{"formula": "LuAu3As2", "sg": "C2/m, #12", "case": "under an applied pressure of 7.5 GPa", "xc": "DFT (PBEsol)", "atomic volume [Å³/atom]": 18.3}
{"formula": "HfTaZr", "sg": "Imma, #74", "xc": "r2SCAN meta-GGA", "near-Fermi-level density of states (DOS, window half-width ≈ 0.2 eV) [states/eV per atom]": 2.055}
{"formula": "BaSn2Te3", "sg": "P-3m1, #164", "case": "ordered P3m1 structure with 33% unlike-atom pairs", "xc": "r2SCAN meta-GGA", "calculated E_gap [eV]": 0.82}
{"formula": "ordered MgYRh2Sn0.5Si1.5", "sg": "C2/m, #12", "case": "ordered P-1 structure with 46% unlike-atom pairs", "xc": "HSE06 hybrid DFT", "near-Fermi-level density of states (DOS, window half-width ≈ 0.4 eV) [states/eV per atom]": 0.349}